Calculated properties

At the harmonic transition-state theory on r²SCAN+rVV10//rev-vdW-DF2 level, the reaction Al(CH3)2* + CuCl* → Al(CH3)2Cl* + Cu* on Cu(111) (remark: the same calculation in rev-vdW-DF2 missed its lab check on barriers; the path may rise further; a lower minimum lies just before the saddle; only an estimate, as no saddle converged) shows a log10 of the forward rate constant in site⁻¹ s⁻¹ at 200 °C and unit coverages of 12.6, a log10 of the forward rate constant in site⁻¹ s⁻¹ at 300 °C and unit coverages of 12.5 and a log10 of the forward rate constant in site⁻¹ s⁻¹ at 400 °C and unit coverages of 12.5.